DFT results

Crystal	Space group	Case	Theory	Volume [Å^3/atom]
L11 PtCu	R3̄m	+0.5% (0001) biaxial strain	PET-OMAD-S (machine-learned potential)	13